At the r²SCAN+rVV10 level, the MoP (10-10) [P-6m2]/Ag2O (100) [Pn-3m] interface, fit 3 shows a d_min (film–substrate) of 1.55 angstrom.

According to r²SCAN+rVV10, the YSi2 (10-11) [P6/mmm]/SnF3 (111) [Fm-3m] interface has a d_min (film–substrate) of 2.24 angstrom and a potential step due to the interface dipole of -0.397 eV.

According to r²SCAN+rVV10, the Ti2N (110) [P42/mnm]/La2O3 (01-11) [P-3m1] interface has a d_min (film–substrate) of 1.97 angstrom and a potential step due to the interface dipole of 2.01 eV.

According to r²SCAN+rVV10, the HfB2 (10-11) [P6/mmm]/BaHI (001) [P4/nmm] interface has a d_min (film–substrate) of 3.11 angstrom and a potential step due to the interface dipole of 0.353 eV.

At the r²SCAN+rVV10 level, P63/mmc Mg(0001) on R-3m NiBr2(0001) shows a d_min (film–substrate) of 3.42 angstrom and a potential step due to the interface dipole of -1.03 eV.

At the r²SCAN+rVV10 level, Fm-3m YSe(100) on R-3 Zn2SiO4(11-20) shows a d_min (film–substrate) of 2.01 angstrom and a potential step due to the interface dipole of -2.31 eV.

According to r²SCAN+rVV10, I4/mcm RbN3(001) on Fd-3m Si(100) has a d_min (film–substrate) of 1.76 angstrom and a potential step due to the interface dipole of -0.720 eV.

At the r²SCAN+rVV10 level, the MoO2 (101) [P42/mnm]/InBO3 (10-11) [R-3c] interface, fit 2 shows a d_min (film–substrate) of 2.02 angstrom and a potential step due to the interface dipole of -0.292 eV.

According to r²SCAN+rVV10, Fm-3m Ag(100) on P-3m1 La2O2Se(01-11) has a d_min (film–substrate) of 2.48 angstrom and a potential step due to the interface dipole of 1.17 eV.

According to r²SCAN+rVV10, the Na (110) [Im-3m]/Ta2N (0001) [P-31m] interface, fit 2 has a d_min (film–substrate) of 2.28 angstrom.

At the r²SCAN+rVV10 level, the CuGaTe2 (110) [I-42d]/Cu2O (110) [Pn-3m] interface shows a d_min (film–substrate) of 2.00 angstrom.

According to r²SCAN+rVV10, the SrMg (100) [Pm-3m]/YCuO2 (11-20) [P63/mmc] interface has a d_min (film–substrate) of 2.05 angstrom and a potential step due to the interface dipole of 1.32 eV.

At the r²SCAN+rVV10 level, the BaZnO2 (01-12) [P3121]/Ba2In2O5 (100) [Ima2] interface shows a d_min (film–substrate) of 1.90 angstrom and a potential step due to the interface dipole of -0.592 eV.

At the r²SCAN+rVV10 level, the CaHBr (001) [P4/nmm]/ZnAl2O4 (100) [Fd-3m] interface shows a d_min (film–substrate) of 2.25 angstrom and a potential step due to the interface dipole of -0.657 eV.

At the r²SCAN+rVV10 level, the ZrN (100) [Fm-3m]/K2PtS2 (013) [Immm] interface, fit 2 shows a d_min (film–substrate) of 2.70 angstrom and a potential step due to the interface dipole of -0.172 eV.

According to r²SCAN+rVV10, Fd-3m LuIr2(111) on P63mc CdSe(0001)B, fit 2 has a d_min (film–substrate) of 2.58 angstrom and a potential step due to the interface dipole of -1.08 eV.

At the r²SCAN+rVV10 level, Fm-3m Co2MnGe(100) on P63/mmc Al5C3N(0001) shows a d_min (film–substrate) of 2.05 angstrom and a potential step due to the interface dipole of 0.967 eV.

According to r²SCAN+rVV10, the SrHg (100) [Pm-3m]/CaH2 (011) [Pnma] interface has a d_min (film–substrate) of 2.01 angstrom and a potential step due to the interface dipole of 0.876 eV.

At the r²SCAN+rVV10 level, the CuSe2 (010) [Pnnm]/Zn2SiO4 (11-20) [R-3] interface shows a d_min (film–substrate) of 1.92 angstrom and a potential step due to the interface dipole of -1.16 eV.

According to r²SCAN+rVV10, the TaN (11-20) [P-6m2]/CuGaSe2 (103) [I-42d] interface has a d_min (film–substrate) of 1.92 angstrom and a potential step due to the interface dipole of -0.508 eV.

According to r²SCAN+rVV10, Pbam Y4C5(100) on Pnma MoO3(100) has a d_min (film–substrate) of 2.16 angstrom and a potential step due to the interface dipole of -3.10 eV.

According to r²SCAN+rVV10, the Au (111) [Fm-3m]/SiSe2 (100) [Ibam] interface, fit 2 has a d_min (film–substrate) of 2.96 angstrom and a potential step due to the interface dipole of 0.893 eV.

At the r²SCAN+rVV10 level, the Hf (0001) [P63/mmc]/CaGa4O7 (100) [C2/c] interface shows a d_min (film–substrate) of 2.11 angstrom and a potential step due to the interface dipole of 0.823 eV.

According to r²SCAN+rVV10, the HoAs (100) [Fm-3m]/ZnGeAs2 (100) [I-42d] interface has a d_min (film–substrate) of 2.70 angstrom and a potential step due to the interface dipole of -0.581 eV.